Simulation summary

We ran vdW-DF-cx on a (110) film of ZrTiPd2 (about 13 Å thick (on the ordered crystal's own axes), with Zn for the outermost Pd) and found that its electronic density of states near the Fermi level (within about 0.2 eV) is 1.097 states/eV per atom, its spin polarisation near the Fermi level is 10.00 % and its highest spin moment of any atom is 1.147 μ_B. We ran DFT-PBEsol on the V5Mn6Si(010) surface in Cmmm, #65 (18.0 Å thick film) (remark: doubtful) and found that its average nearest-neighbor distance is 2.407 Å, its separation of the film's two opposite outermost atomic planes is 16.08 Å and its separation of the closest pair of atoms is 2.355 Å. We ran DFT-r2SCAN on the (001) surface of TiTa2Nb6 in C2/m (20.1 Å film) and found that its vacuum work function is 3.88 eV. When Sc2ZnAl3 in P63/mmc, #194 is calculated with DFT-PBEsol, the cell volume per atom is 17.3 Å^3/atom.